DFT results

Task: estimate the PBEsol result for the (11-20) surface of Na4HgP2 (R-3m) (9.9 Å film).
Answer: EA 2.74 eV

Q: What does PBEsol give for the TlSe-type In0.5Ga0.5Se(100) surface (4.0 Å thick layer)?
A: The EA is 5.22 eV.

Q: What does HISS give for the dittmarite-type KH2NiPO5(100) surface (8.3 Å thick layer)?
A: The EA is 2.01 eV.

Q: What does r2SCAN+rVV10 give for a free-standing 2D crystal of manganese platinum selenide MnPtSe4 (C2/m) (1-layer) (remark: not the ground state)?
A: The EA is 5.19 eV.

Task: estimate the PBEsol result for a neutral O vacancy (next to 2 Pt and 1 Sn) in a sheet of SnPtO4 (36-atom cell) (remark: doubtful).
Answer: EA 5.80 eV

Task: estimate the rev-vdW-DF2 result for a free-standing 2D crystal of WMoSSe3 (Pm) (1-layer) (remark: doubtful).
Answer: EA 4.20 eV

Task: estimate the HSE06@PBE result for the strontium sulfite(010) surface (P21/m) (10.5 Å thick layer).
Answer: EA 1.29 eV

Q: What does sX-LDA give for the (001) surface of YbBr2 (Pnnm) (10.6 Å film) (remark: 4f levels left out)?
A: The EA is 2.40 eV.

Q: What does PBEsol give for the InGaPSb(100) surface (Pmm2) (10.5 Å thick layer)?
A: The EA is 4.12 eV.

Task: estimate the TASK result for the Pb4CdS3Se2(100) surface (I4mm) (8.4 Å thick layer).
Answer: EA 2.56 eV

Q: What does HSE12s give for a (110)-oriented surface of yttrium scandium indium nitride YScIn2N4 (P4mm) (9.4 Å thick layer)?
A: The EA is 2.57 eV.

Q: What does r2SCAN give for a (11-20)-oriented surface of rubidium gadolinium oxide RbGdO2 (R-3m) (5.3 Å thick layer)?
A: The EA is 1.27 eV.

Q: What does HSE06 give for the Ba2AgSbO6(100) surface (I4/m) (8.4 Å thick layer)?
A: The EA is 5.04 eV.

Task: estimate the HSE06+D3(BJ) result for a free-standing 2D crystal of Hf3Ti2S2Se8 (C2/m) (1-layer) (remark: doubtful: this k-mesh is coarse for a metal).
Answer: EA 5.13 eV

Task: estimate the r2SCAN result for the (001) surface of Mo2VO6 (P42/mnm) (4.2 Å film).
Answer: EA 4.38 eV

Task: estimate the EV93 result for the (001) surface of PtGeTe (P213) (9.4 Å film).
Answer: EA 4.13 eV

Q: What does TASK give for the ordered Ga0.4Al0.6P(100) surface (C2) (12.9 Å thick layer)?
A: The EA is 4.15 eV.

Task: estimate the r2SCAN+D3(BJ)-ATM result for the (11-20) surface of Ba4N2HBr (R-3m) (4.0 Å film).
Answer: EA 0.91 eV

Q: What does MS1 give for a free-standing 2D crystal of Y2CI2 (P-3m1) (N = 3 layers)?
A: The EA is 4.45 eV.

Task: estimate the r2SCAN+SOC result for a (10-10)-oriented surface of silver telluride Ag3Te (P63/mmc) (10.7 Å thick layer).
Answer: EA 4.46 eV

Task: estimate the HISS result for the (11-20) surface of RbK3Na2As2 (P3m1) (10.6 Å film).
Answer: EA 2.22 eV

Task: estimate the PBEsol result for a (001)-oriented surface of indium gallium aluminum selenide InGa2AlSe6 (C2/c) (6.5 Å thick layer).
Answer: EA 4.45 eV

Q: What does r2SCAN give for a (110)-oriented surface of yttrium silver tin telluride YAgSnTe3 (P21/m) (7.6 Å thick layer)?
A: The EA is 3.83 eV.

Q: What does optB88-vdW give for the Na5H4F(110) surface (C2/m) (9.5 Å thick layer)?
A: The EA is 1.12 eV.

Q: What does r2SCAN+SOC give for the (101) surface of Cs2PoCl2Br4 (I4/mmm) (6.3 Å film)?
A: The EA is 4.23 eV.

Q: What does PBEsol give for the (100) surface of K2NaScF6 (I4/m) (11.9 Å film)?
A: The EA is 1.72 eV.

Q: What does PBEsol give for the In2Ga3P4As(010) surface (Cm) (8.0 Å thick layer)?
A: The EA is 4.08 eV.

Task: estimate the r2SCAN+D3(BJ) result for a free-standing 2D crystal of Bi2S2Te (R-3m) (1-layer).
Answer: EA 4.79 eV

Q: What does r2SCAN+D3(BJ)-ATM give for the ordered In0.6Ga0.4P(100) surface (Imm2) (8.0 Å thick layer)?
A: The EA is 3.99 eV.

Q: What does r2SCAN give for the (100) surface of Rb2HgGeSe4 (I-4) (11.6 Å film)?
A: The EA is 3.80 eV.

Q: What does optB88-vdW give for a free-standing 2D crystal of HfZrS2Se2 (Pm) (N = 2 layers) (remark: doubtful)?
A: The EA is 5.43 eV.

Q: What does r2SCAN+D3(BJ) give for the (010) surface of In5PAs4 (Imm2) (10.7 Å film)?
A: The EA is 4.07 eV.